First-principles data

a-SiO2 with a surface OH coverage of 4.1 per nm², MoOF4 adsorbed on a full inhibitor layer of acetic acid (bound by AcOH + OH* → C2H3O2* + H2O; 3.4 per nm²), 1.45 nm² periodic slab model by transition-state theory on optB88-vdW//r²SCAN+rVV10 (remark: not checked against measurements; one patch of a glass that a learned potential made; the slab has a lower form; with estimated vibrations) -> activation energy of non-dissociative desorption at 400 °C (Arrhenius) 1.07 eV, common logarithm of k_des in s⁻¹ for the molecularly adsorbed species leaving intact at 250 °C 7.5, common logarithm of k_des in s⁻¹ for the molecularly adsorbed species leaving intact at 400 °C 9.9, common logarithm of k_des in s⁻¹ for the molecularly adsorbed species leaving intact at 550 °C 11.3
amorphous Si3N4 with 4.3 NH2 and 4.3 NH per 100 Å² of surface, MoCl5 adsorbed on a full inhibitor layer of CF3COOH (bound by CF3COOH + NH2* → C2O2F3* + NH3; 3.4 per nm²), less one molecule per cell,, 1.16 nm² periodic slab model by transition-state theory on rev-vdW-DF2//r²SCAN+rVV10 (remark: not checked against measurements; one patch of a glass that a learned potential made; the slab has a lower form; with estimated vibrations) -> activation energy of non-dissociative desorption at 400 °C (Arrhenius) 0.87 eV, common logarithm of k_des in s⁻¹ for the molecularly adsorbed species leaving intact at 250 °C 9.6, common logarithm of k_des in s⁻¹ for the molecularly adsorbed species leaving intact at 400 °C 11.5, common logarithm of k_des in s⁻¹ for the molecularly adsorbed species leaving intact at 550 °C 12.7
Cu(111) (clean surface), RuO4 adsorbed on a full inhibitor layer of butanethiol (bound by BuSH → C4H9S* + ½ H2; 6.1 per nm²), 1.48 nm² periodic slab model by transition-state theory on optB88-vdW//r²SCAN+rVV10 (remark: not checked against measurements; the adsorbed precursor is ionized, so this holds only at about one per cell; with estimated vibrations) -> activation energy of non-dissociative desorption at 250 °C (Arrhenius) 0.82 eV, common logarithm of k_des in s⁻¹ for the molecularly adsorbed species leaving intact at 150 °C 5.5, common logarithm of k_des in s⁻¹ for the molecularly adsorbed species leaving intact at 250 °C 7.5, common logarithm of k_des in s⁻¹ for the molecularly adsorbed species leaving intact at 350 °C 8.7
bare W(110), Si2Cl6 adsorbed on a full inhibitor layer of butanethiol (bound by BuSH → C4H9* + S* + ½ H2; 2.7 per nm²), 1.48 nm² cell by transition-state theory on r²SCAN+rVV10 (remark: not checked against measurements; with estimated vibrations) -> activation energy of non-dissociative desorption at 400 °C (Arrhenius) 0.51 eV, log10 of the prefactor of molecular desorption in s⁻¹ at 400 °C 16.9, common logarithm of k_des in s⁻¹ for the molecularly adsorbed species leaving intact at 250 °C 11.9, common logarithm of k_des in s⁻¹ for the molecularly adsorbed species leaving intact at 400 °C 13.0
Mo(110) (clean surface), trimethylamine adsorbed, 1.12 nm² periodic slab model by transition-state theory on optB88-vdW//r²SCAN+rVV10 (remark: not checked against measurements) -> activation energy of non-dissociative desorption at 250 °C (Arrhenius) 1.13 eV, common logarithm of k_des in s⁻¹ for the molecularly adsorbed species leaving intact at 150 °C 3.2, common logarithm of k_des in s⁻¹ for the molecularly adsorbed species leaving intact at 250 °C 5.8, common logarithm of k_des in s⁻¹ for the molecularly adsorbed species leaving intact at 350 °C 7.6, common logarithm of k_des in s⁻¹ for the molecularly adsorbed species leaving intact at 450 °C 8.8
Ru(0001) (clean surface), MoCl5 adsorbed, 1.01 nm² periodic slab model by transition-state theory on r²SCAN+rVV10 -> activation energy of non-dissociative desorption at 250 °C (Arrhenius) 5.85 eV, log10 of the prefactor of molecular desorption in s⁻¹ at 250 °C 18.4, common logarithm of k_des in s⁻¹ for the molecularly adsorbed species leaving intact at 150 °C -51.3, common logarithm of k_des in s⁻¹ for the molecularly adsorbed species leaving intact at 250 °C -37.9, common logarithm of k_des in s⁻¹ for the molecularly adsorbed species leaving intact at 350 °C -28.9, common logarithm of k_des in s⁻¹ for the molecularly adsorbed species leaving intact at 450 °C -22.4
amorphous MoO3, OH coverage 4.1 nm⁻² (native MoOx model), tris(acetylacetonato)ruthenium adsorbed, 1.46 nm² periodic slab model by transition-state theory on r²SCAN+rVV10 (remark: not checked against measurements; an electron probably moves on adsorption; one patch of a glass that a learned potential made; the adsorbed molecule is an ion) -> activation energy of non-dissociative desorption at 250 °C (Arrhenius) 1.70 eV, log10 of the prefactor of molecular desorption in s⁻¹ at 250 °C 19.8, common logarithm of k_des in s⁻¹ for the molecularly adsorbed species leaving intact at 150 °C -0.4, common logarithm of k_des in s⁻¹ for the molecularly adsorbed species leaving intact at 250 °C 3.5, common logarithm of k_des in s⁻¹ for the molecularly adsorbed species leaving intact at 350 °C 6.1, common logarithm of k_des in s⁻¹ for the molecularly adsorbed species leaving intact at 450 °C 7.9
amorphous WO3 with 4.1 OH per nm² (a model of tungsten's native oxide), MoO2Cl2 adsorbed on a full inhibitor layer of butanethiol (bound by BuSH + OH* → C4H9S* + H2O; 4.1 per nm²), less one molecule per cell,, 1.46 nm² cell by transition-state theory on r²SCAN+rVV10 (remark: not checked against measurements; one patch of a glass that a learned potential made; with estimated vibrations) -> activation energy of non-dissociative desorption at 400 °C (Arrhenius) 0.84 eV, log10 of the prefactor of molecular desorption in s⁻¹ at 400 °C 18.0, common logarithm of k_des in s⁻¹ for the molecularly adsorbed species leaving intact at 250 °C 9.9, common logarithm of k_des in s⁻¹ for the molecularly adsorbed species leaving intact at 400 °C 11.7, common logarithm of k_des in s⁻¹ for the molecularly adsorbed species leaving intact at 550 °C 12.8